DFT results

Formula  Symmetry  Method  Result
manganese orthoarsenate  P2_1/c  r2SCAN+U  electrons per atom (filled shells, Mn 3d) 5.1; band centre from the valence band top (filled shells, Mn 3d) -2.64 eV; electrons per atom (filled shells, As 4s) 0.5; band centre from the valence band top (filled shells, As 4s) -9.83 eV; electrons per atom (filled shells, As 4p) 1.2; band centre from the valence band top (filled shells, As 4p) -6.22 eV
LiNb6Cl19  Pmma  r2SCAN+rVV10  electrons per atom (filled shells, Nb 4d) 3.8; electrons per atom (filled shells, Cl 3p) 5.3; band centre from the valence band top (filled shells, Cl 3p) -3.95 eV
CaMgZn2O4  I-42m  r2SCAN  electrons per atom (filled shells, Zn 3d) 10; band centre from the valence band top (filled shells, Zn 3d) -4.39 eV; electrons per atom (filled shells, O 2p) 5.4; band centre from the valence band top (filled shells, O 2p) -1.85 eV
Sr2IrPd3As4  P-4m2  r2SCAN  electrons per atom (filled shells, Ir 5d) 8.2; band centre from the Fermi level (filled shells, Ir 5d) -2.78 eV; electrons per atom (filled shells, Pd 4d) 9.3; band centre from the Fermi level (filled shells, Pd 4d) -3.57 eV; electrons per atom (filled shells, As 4s) 1.7; band centre from the Fermi level (filled shells, As 4s) -11.55 eV
MgCdSeS  R3m  r2SCAN+rVV10  electrons per atom (filled shells, Cd 4d) 10; band centre from the valence band top (filled shells, Cd 4d) -7.78 eV; electrons per atom (filled shells, Se 4p) 5.3; band centre from the valence band top (filled shells, Se 4p) -1.93 eV; electrons per atom (filled shells, S 3p) 5.4; band centre from the valence band top (filled shells, S 3p) -2.48 eV
C15H15ClN4O4  P-1  r2SCAN+rVV10  electrons per atom (filled shells, N 2p) 2.8; band centre from the valence band top (filled shells, N 2p) -5.13 eV; electrons per atom (filled shells, Cl 3p) 5.0; band centre from the valence band top (filled shells, Cl 3p) -3.54 eV
Ba8RhAu2  C2/m  r2SCAN+rVV10  electrons per atom (filled shells, Ba 5p) 6.0; band centre from the Fermi level (filled shells, Ba 5p) -14.43 eV; electrons per atom (filled shells, Rh 4d) 9.1; band centre from the Fermi level (filled shells, Rh 4d) -1.92 eV; electrons per atom (filled shells, Au 5d) 9.8; band centre from the Fermi level (filled shells, Au 5d) -4.90 eV
Ba2LaF7  Cm  r2SCAN  electrons per atom (filled shells, Ba 5p) 5.9; band centre from the valence band top (filled shells, Ba 5p) -8.86 eV; electrons per atom (filled shells, La 5d) 0.9; band centre from the valence band top (filled shells, La 5d) -2.66 eV; electrons per atom (filled shells, La 4f) 0.2; band centre from the valence band top (filled shells, La 4f) -1.92 eV
HfNbMn2  I4/mmm  r2SCAN  electrons per atom (filled shells, Hf 5d) 3.2; band centre from the Fermi level (filled shells, Hf 5d) -1.96 eV; electrons per atom (filled shells, Nb 4d) 4.6; band centre from the Fermi level (filled shells, Nb 4d) -1.78 eV; electrons per atom (filled shells, Mn 3d) 5.6; band centre from the Fermi level (filled shells, Mn 3d) -2.49 eV
C16H19BrO2S  P-1  r2SCAN+rVV10  electrons per atom (filled shells, S 3p) 2.8; band centre from the valence band top (filled shells, S 3p) -4.79 eV; electrons per atom (filled shells, Br 4p) 5.0; band centre from the valence band top (filled shells, Br 4p) -2.62 eV
KBa2Ga2F11  I4/mmm  r2SCAN  electrons per atom (filled shells, Ga 4p) 0.5; band centre from the valence band top (filled shells, Ga 4p) -2.57 eV; electrons per atom (filled shells, F 2p) 5.7; band centre from the valence band top (filled shells, F 2p) -1.02 eV
Y3Cu7Zn2  R-3m  r2SCAN  electrons per atom (filled shells, Y 4d) 2.4; band centre from the Fermi level (filled shells, Y 4d) -2.28 eV; electrons per atom (filled shells, Cu 3d) 9.7; band centre from the Fermi level (filled shells, Cu 3d) -3.24 eV; electrons per atom (filled shells, Zn 3d) 10; band centre from the Fermi level (filled shells, Zn 3d) -7.58 eV
K2UHfN4  P2/m  r2SCAN  electrons per atom (filled shells, K 3p) 6.0; band centre from the valence band top (filled shells, K 3p) -14.19 eV; electrons per atom (filled shells, U 6d) 2.0; band centre from the valence band top (filled shells, U 6d) -3.11 eV; electrons per atom (filled shells, U 5f) 2.6; band centre from the valence band top (filled shells, U 5f) -1.63 eV
Ba3Te4O11  P-1  r2SCAN  electrons per atom (filled shells, O 2p) 5.1; band centre from the valence band top (filled shells, O 2p) -2.11 eV
Ca3HfSi2O9  P2_1/c  r2SCAN  electrons per atom (filled shells, Hf 5d) 1.7; band centre from the valence band top (filled shells, Hf 5d) -2.75 eV; electrons per atom (filled shells, Si 3p) 0.9; band centre from the valence band top (filled shells, Si 3p) -3.83 eV; electrons per atom (filled shells, O 2p) 5.2; band centre from the valence band top (filled shells, O 2p) -2.04 eV
V2GaC  R3m  r2SCAN  electrons per atom (filled shells, V 3d) 3.9; band centre from the Fermi level (filled shells, V 3d) -2.63 eV; electrons per atom (filled shells, Ga 4s) 1.1; band centre from the Fermi level (filled shells, Ga 4s) -6.58 eV; electrons per atom (filled shells, Ga 4p) 2.3; band centre from the Fermi level (filled shells, Ga 4p) -3.56 eV
β-trimagnesium diantimonide  -  r2SCAN+rVV10  electrons per atom (filled shells, Sb 5s) 1.8; band centre from the valence band top (filled shells, Sb 5s) -8.78 eV; electrons per atom (filled shells, Sb 5p) 5.0; band centre from the valence band top (filled shells, Sb 5p) -1.80 eV
Pd3Au2Bi  Cmmm  r2SCAN  electrons per atom (filled shells, Bi 6p) 3.0; band centre from the Fermi level (filled shells, Bi 6p) -4.52 eV
Sc3Ru2RhAl3  P-62m  r2SCAN  electrons per atom (filled shells, Sc 3d) 1.7; band centre from the Fermi level (filled shells, Sc 3d) -2.30 eV; electrons per atom (filled shells, Ru 4d) 7.7; band centre from the Fermi level (filled shells, Ru 4d) -2.20 eV; electrons per atom (filled shells, Rh 4d) 8.6; band centre from the Fermi level (filled shells, Rh 4d) -3.02 eV
K2TaPN4  I-4  r2SCAN  electrons per atom (filled shells, K 3p) 6.0; band centre from the valence band top (filled shells, K 3p) -13.96 eV; electrons per atom (filled shells, Ta 5d) 3.0; band centre from the valence band top (filled shells, Ta 5d) -3.89 eV; electrons per atom (filled shells, P 3p) 1.1; band centre from the valence band top (filled shells, P 3p) -5.64 eV
V3Co4B7  Cmcm  r2SCAN  electrons per atom (filled shells, V 3d) 3.9; band centre from the Fermi level (filled shells, V 3d) -2.67 eV; electrons per atom (filled shells, Co 3d) 7.8; band centre from the Fermi level (filled shells, Co 3d) -2.76 eV; electrons per atom (filled shells, B 2p) 2.7; band centre from the Fermi level (filled shells, B 2p) -5.33 eV
AgBi2SbO6  R3  r2SCAN  electrons per atom (filled shells, Ag 4d) 9.9; band centre from the valence band top (filled shells, Ag 4d) -1.61 eV; electrons per atom (filled shells, Bi 6s) 1.8; band centre from the valence band top (filled shells, Bi 6s) -8.69 eV; electrons per atom (filled shells, Bi 6p) 1.3; band centre from the valence band top (filled shells, Bi 6p) -4.02 eV
Sc4CAs  C2/c  r2SCAN  electrons per atom (filled shells, Sc 3d) 1.8; band centre from the Fermi level (filled shells, Sc 3d) -1.83 eV; electrons per atom (filled shells, C 2p) 3.5; band centre from the Fermi level (filled shells, C 2p) -2.62 eV; electrons per atom (filled shells, As 4s) 1.6; band centre from the Fermi level (filled shells, As 4s) -11.57 eV
Cr2Ni3Pt3  Pmmm  r2SCAN  electrons per atom (filled shells, Cr 3d) 4.9; band centre from the Fermi level (filled shells, Cr 3d) -2.34 eV; electrons per atom (filled shells, Ni 3d) 8.8; band centre from the Fermi level (filled shells, Ni 3d) -1.86 eV; electrons per atom (filled shells, Pt 5d) 9.0; band centre from the Fermi level (filled shells, Pt 5d) -4.00 eV